DFT results

the reaction CH3CHC* → CH2CHC* + H* on Al-terminated γ-TiAl(110) by r2SCAN+rVV10//rev-vdW-DF2 (remark: the same calculation in rev-vdW-DF2 missed its lab check; the slab's lower magnetic state isn't used) → activation energy (Ea) relative to the adsorbed reactant state 1.25 eV
pristine (100) surface of TiN, bis(tert-butylimido)bis(dimethylamido)molybdenum adsorbed on a full inhibitor layer of 3-hexyne (bound by hexyne → C6H9* + ½ H2; 2.8 per nm²), less one molecule per cell,, at a gas pressure of 10 Pa, in a 1.78 nm² simulation cell by transition-state theory on r2SCAN+rVV10 (remark: not checked against measurements; with estimated vibrations) → log10 θeq of the intact molecule at 250 °C, neglecting reactions -6.4